Ga3AlP4 (space group P-43m), C on Ga's site, an ordered alloy | r2SCAN | Bader charge of the C atom in charge state +1 -1.09 e | Bader charge of the C atom in charge state 0 -1.39 e | Bader charge of the C atom in charge state -1 -1.79 e
dimerized Ge(100)-(2×1) with one terminal Ge-H bond per dimer atom, etch step (*Ge)2(*GeH)GeF + HF(g) + NH3(g) → (*Ge)2GeF2 + *GeH2 + NH3(g) (HF breaking the Ge-Ge dimer bond, with NH3 as the proton's relay), 1.28 nm² cell | HSE06-D3(BJ)//r2SCAN+rVV10 with a ωB97M-V cluster correction (remark: r2SCAN+rVV10 missed its lab check on barriers) | activation energy from the adsorbed state 0.90 eV | energy of the transition state with respect to the infinitely separated reactants -0.14 eV | backward barrier from the surface-bound products 0.78 eV | overall reaction barrier, taken as the greatest climb from any state to a later one on the energy profile including desorption 0.90 eV
α-quartz SiO2(0001) with 9.7 geminal silanols per nm², band of the bend of OH bonded to Si (the higher in wavenumber of 2 such; one mode per cell) at the reacting site after the step O-H* + SiMe3(NMe2) → O-SiMe3* + HNMe2, 1.4 nm² cell | r2SCAN+rVV10 (remark: not checked against measurements; the product may have lower forms) | out-of-plane IR intensity per cell 4.9 km/mol
unsupported 6-cation-layer (010) slab cleaved from ferroelectric o-HfO2 (Pca21), polar axis c, with 4 H2O taken up on each face per 26 Å² cell | one-shot HSE06 on r2SCAN+rVV10 orbitals and geometries (remark: the same calculation in r2SCAN+rVV10 missed its lab check; the bare film is only metastable) | energy of adsorption on the initially bare film, per H2O (negative when energetically favoured) -1.067 eV
polar Pca2₁ Hf0.5Zr0.5O2 with cation-site Sc and anion-site H fractions of 3.12% and 1.56% respectively, stress-free, one quasi-random Zr16Hf15ScO63H cell, single domain, axis 1 the long one and 3 along the polarization as counted from fluorite | HSE06 (remark: not checked against measurements) | stiffness matrix element C44 92 GPa | stiffness matrix element C55 86 GPa | stiffness matrix element C66 126 GPa
(0001) face of beta-Si3N4 carrying 6.0 NH2 sites and 6.0 NH sites per nm², band of the antisymmetric N-H stretch of NH2 bonded to Si (one mode per cell) at the reacting site before the step N-HfCl3* + N2H4 → N-HfCl2(NHNH2)* + HCl (earlier: HfCl4 binds at N-H and loses Cl as HCl), 1.5 nm² cell | rev-vdW-DF2 (remark: not checked against measurements) | out-of-plane IR intensity per cell 1.4 km/mol
3C-silicon carbide (space group F-43m, No. 216), P at the Si position complexed with a C-site vacancy, 3C polytype, charge +2, spin 1/2, about C3v symmetry, nucleus: Si with 3 C at 1.84 to 1.86 Å, 3.27 Å from the atom with the most spin, mean of 3 alike | r2SCAN on HSE06 geometries (remark: the isotropic part lacks core polarization) | ²⁹Si isotropic hyperfine coupling constant -48.0 MHz | silicon-29 dipolar hyperfine coupling constant (A∥ − A_iso)/2 -8.08 MHz
interstitial H in amorphous Sn-Zn oxide (Sn:Zn = 1:2), 154-atom sample no. 5 | DD-PBE0 (remark: a learned potential made the glass; the activation energy is too high, to judge by measurements on In-Ga-Zn oxides) | migration energy for long-range transport measured from the global-minimum site, charge state +1 1.23 eV
clean GaAs(111)B-2×2, reaction Zn(CH3)2(g) → ZnCH3* + CH3* (dissociative adsorption) at two atoms of one trimer (bare As and bare As), 1.66 nm² cell | r2SCAN+rVV10 | new Zn-As bond length in the product 2.44 angstrom | new C-As bond length in the product 1.97 angstrom
one Ne atom on free-standing graphene with a four-atom hole (one C and its three neighbours) | RPBE-D3(0) on r2SCAN+rVV10 geometries (remark: r2SCAN+rVV10 missed its lab check on the few such cases measured; partly strain, at r2SCAN+rVV10's lattice constant) | permeation transition-state energy relative to the gas phase 1.97 eV | permeation barrier height E(TS) − E(physisorbed) 2.00 eV
a-Si4O5N2, reaction Si-O + H2 → Si-H + H-O of one molecule with one Si-O bond, at one 1.63 Å bond picked as typical, with the attacked Si bonded to 2 O and 2 N, and the leaving O to 2 Si at an angle of 152° to the bond | r2SCAN+rVV10 (remark: this method missed its lab check on reaction energies; a learned potential made the glass) | Gibbs energy of reaction ΔrG (25 °C, all partial pressures 1 bar) 2.68 eV | Gibbs energy of reaction ΔrG (400 °C, all partial pressures 1 bar) 3.16 eV | Gibbs energy of reaction ΔrG (900 °C, all partial pressures 1 bar) 3.80 eV
amorphous In-Ga-Zn oxide (In:Ga:Zn = 1:3:6), O atom (neighbours Ga at 1.85 Å (which has 4 O), Zn at 1.97 Å (3 O), Zn at 2.04 Å (5 O), Zn at 2.21 Å (4 O); 2.92 Å from the defect) at an O vacancy (charge 0; the missing O was bonded to 1 Ga and 3 Zn; nearest metals Ga at 1.6 Å, Zn at 1.6 Å, Zn at 2.1 Å, Zn at 2.4 Å and Ga at 3.4 Å), 1 eV broadening, energy scale calibrated to ZnO's measured peak | r2SCAN with half a core hole (remark: such values missed their lab check; a learned potential made the glass) | O K-edge absorption onset at a cross section of 0.25 Mb 531.78 eV | E_centroid (O K-edge XAS, 528–548 eV) 539.18 eV | energy position of peak 1 of 4 in the O K-edge X-ray absorption near-edge structure 535.0 eV | O K-edge NEXAFS peak energy (2nd peak out of 4) 538.7 eV | position of the 3rd of 4 oxygen K-edge X-ray absorption peaks 542.9 eV | O K-edge XAS peak position (4th of 4 peaks) 545.9 eV
a Si dangling bond (backed by three C) near the interface of SiO2 on 4H-SiC(1-100), 0.2 Å into the 4H-SiC from interface 1, total charge 0, reaction: Si• + H2O → Si-OH + H | r2SCAN (remark: one path at one site in one model; the products have a lower arrangement; not checked against measurements) | energy of the reaction-path end point relative to the neutral dangling bond and H2O at infinite separation 0.05 eV
BN (space group F-43m), vacancy of B, net spin 1 μB at charge -2 and 0 μB at charge -3 | HISS (remark: such values missed their lab check) | emission bandwidth at 0 K for electron capture by a center of charge -2 0.71 eV | luminescence band width at 0 K for capture of a hole by the defect with charge -3 0.65 eV
alpha-alumina (space group R-3c, No. 167), Ca at the Al position complexed with Mg at the Al position, charge -1, spin 1/2, about C1 symmetry, nucleus: Al with 6 O at 1.85 to 1.98 Å, 1.85 Å from the atom with the most spin | DD-PBE0 on HSE06 geometries (remark: the isotropic part lacks core polarization) | isotropic hyperfine parameter a for ²⁷Al -12.7 MHz | ²⁷Al dipolar hyperfine coupling b (A∥ = a_iso + 2b) 0.99 MHz
amorphous indium gallium zinc oxide with an atomic ratio of In:Ga:Zn = 2:1:1, O atom (bonded to 4 In at 2.07 to 2.33 Å), defect-free, quenched sample 8 | LAK on r2SCAN geometries (remark: such values missed their lab check; a learned potential made the glass; the sign means little, as η is near 1) | NQCC C_Q for ¹⁷O 1.15 MHz
pentatitanium trisilicide (space group P6_3/mcm, No. 193), diffusion of interstitial C, in the fastest direction, along [001], under 1 bar each of CH4 and H2, as if the solution stayed dilute and no compound formed | r2SCAN+rVV10 + harmonic transition-state theory on rescaled r2SCAN geometries and vibrations (remark: not checked against measurements; a lower path may have been missed; beyond the dilute limit, so only a formal value) | log10 P (permeability in atoms/m/s, T = 100 °C) -4.2 | log10 P (permeability in atoms/m/s, T = 400 °C) 9.8 | log10 P (permeability in atoms/m/s, T = 800 °C) 16.5
gaseous RuHCl2, name: dichlorohydridoruthenium | binary-encounter-Bethe (BEB) theory on G0W0 levels//ωB97X-D3(BJ) (remark: not checked against measurements) | 12 eV total electron ionisation (EI) cross-section 0.307 Å² | 15 eV total electron ionisation (EI) cross-section 2.12 Å² | 20 eV total electron ionisation (EI) cross-section 5.30 Å² | 30 eV total electron ionisation (EI) cross-section 9.28 Å² | 50 eV total electron ionisation (EI) cross-section 12.3 Å² | 70 eV total electron ionisation (EI) cross-section 12.8 Å²
interstitial H in amorphous In-Ga-Sn-Zn oxide (In:Ga:Sn:Zn = 2:1:1:2), 145-atom sample no. 2 | HISS (remark: a learned potential made the glass; not checked against measurements) | Ec − E(+1/-1) between the ground-state sites of the two charge states (q = -1: hydride only) -0.86 eV | EC − ε(+1/-1) with each charge state at its lowest-energy site -0.40 eV
amorphous indium gallium zinc oxide with an atomic ratio of In:Ga:Zn = 3:1:2, O atom (bonded to 1 In, 1 Ga and 2 Zn; 3.20 Å from the defect) at an O vacancy (charge +2; the missing O was bonded to 2 In, 1 Ga and 1 Zn; nearest metals In at 2.0 Å, Ga at 2.1 Å, In at 2.6 Å, Zn at 2.8 Å and Zn at 3.2 Å) | HSE06 on r2SCAN geometries (remark: such values missed their lab check; a learned potential made the glass; includes a lasting rearrangement of the glass; the sign means little, as η is near 1) | NQCC C_Q for ¹⁷O -1.83 MHz
wurtzite beryllium oxide (space group P6_3mc, No. 186), Be-site vacancy, net spin 3 μB at charge +1 and 2 μB at charge 0 | HSE06 (remark: the carrier changes its orbital on the way; such barriers missed their lab check, and real ones can be far lower) | nonradiative hole capture barrier in the Marcus approximation, charge state 0 before capture 0.01 eV
reaction Al(CH3CH(CH2)CH3)2(dmap)* → Al(CH3CH(CH2)CH3)2* + dmap* on Al/Cu-terminated θ-CuAl2(101), dmap: 1-dimethylamino-2-propoxide | rev-vdW-DF2 (remark: this method puts whole depositions too far uphill) | ΔrE for separately adsorbed species 0.05 eV
adsorbed C2H2 on a bare monoclinic ZrO2 (-111) surface, coverage 0.75 per nm², intact | r2SCAN+rVV10 | surface deformation energy 1.59 eV | adsorbate preparation energy 2.76 eV | adsorbate-slab interaction energy, excluding deformation energies -5.45 eV | ΔEc,nl on adsorption (nonlocal dispersion term) -0.22 eV | change in zero-point energy upon adsorption 0.13 eV | highest adsorbate harmonic frequency 3085 1/cm
sphalerite-type cadmium telluride, H interstitial complexed with the H interstitial, charge 0, D2d symmetry, atom: the other of the defect's two H, with 1 H as neighbours | r2SCAN (remark: nearly free or unstable along this axis, and far from harmonic) | self-force constant along the softest principal axis with the rest of the lattice frozen 0.25 eV/Å²